V2TaZrO6 (R3) by MACE-MPA-0 (machine-learned potential) => lowest optical phonon at the zone centre (negative if imaginary) 130.0 cm⁻¹
InCu2Ni2Sb (P-6m2) by PET-OMat-S (machine-learned potential) => lowest optical phonon at the zone centre (negative if imaginary) 19.60 cm⁻¹
ScMg2N (R-3m) by HSE06 hybrid DFT => lowest optical phonon at the zone centre (negative if imaginary) 53.36 cm⁻¹
Al5P2Bi3 (Imm2) by MACE-MPA-0 (machine-learned potential) => lowest optical phonon at the zone centre (negative if imaginary) 42.35 cm⁻¹
KNaTa2O6 (Amm2) by GGA-PBEsol => lowest optical phonon at the zone centre (negative if imaginary) 40.43 cm⁻¹, mean electronic relative permittivity 5.409, long-wavelength refractive index (mean over directions) 2.326
NbSi4C5 (R3m) by MACE-MPA-0 (machine-learned potential) => lowest optical phonon at the zone centre (negative if imaginary) 87.82 cm⁻¹
Sn4Cu4La3 (I-43m) by PET-OMat-S (machine-learned potential) => lowest optical phonon at the zone centre (negative if imaginary) 53.70 cm⁻¹
GeSiO4 (I41md), -3% biaxial strain in the (001) plane by GGA-PBEsol => lowest optical phonon at the zone centre (negative if imaginary) 170.2 cm⁻¹, mean electronic relative permittivity 3.871, long-wavelength refractive index (mean over directions) 1.968, birefringence (extraordinary less ordinary index) 0.090
Ru3Ni2 (Immm) by SevenNet-l3i5 (machine-learned potential) => lowest optical phonon at the zone centre (negative if imaginary) 73.50 cm⁻¹
VRu2O6 (P-42_1m) by GGA-PBEsol => lowest optical phonon at the zone centre (negative if imaginary) 124.2 cm⁻¹
AlTiHf (P6_3/mmc) by GGA-PBEsol => lowest optical phonon at the zone centre (negative if imaginary) 67.20 cm⁻¹
Mn8PtPdCo2 (C2/m) by MACE-MPA-0 (machine-learned potential) => lowest optical phonon at the zone centre (negative if imaginary) 73.85 cm⁻¹
Nb8CuNi3Ga12 (R-3m) by PET-OMat-S (machine-learned potential) => lowest optical phonon at the zone centre (negative if imaginary) 90.67 cm⁻¹
AlCdBr5 (Immm) by PET-MAD-S 1.6 (machine-learned potential) => lowest optical phonon at the zone centre (negative if imaginary) -55.96 cm⁻¹
C6H14O5 (C2), at 4.5 GPa by PET-OMat-S+D3(BJ) (machine-learned potential) => lowest optical phonon at the zone centre (negative if imaginary) 118.7 cm⁻¹
Sb2AsBi (I-42d) by SevenNet-0 (machine-learned potential) => lowest optical phonon at the zone centre (negative if imaginary) -50.82 cm⁻¹